Calculated properties

## Ru(0001)/w-AlN(0001)/Ru(0001) junction in short circuit, 8 cation planes thick, hcp Ru strained to fit the film, abrupt single-domain model, with 1 N added for each outermost cation at its top interface, polarized away from the top interface, at the interface that the polarization points toward
r²SCAN+rVV10 results
remark: not checked against measurements
areal number density of film Al to electrode Ru contacts: 24.0 per nm²
shortest distance from a film aluminum atom to an electrode ruthenium atom: 2.62 angstrom
average contact length d_avg from aluminum in the film to ruthenium in the electrode: 2.85 angstrom